Calculated properties

According to hybrid DFT (HSE06), B_Si near the nitrided SiO2/4H-SiC(11-20) interface (interface 1, depth 1.9 Å on the 4H-SiC side) (remark: one site in one model; shallow levels aren't counted) has a stable charge state at the VBM of 4H-SiC of 1 e and a stable charge q for a Fermi energy at the 4H-SiC conduction-band edge of -1 e.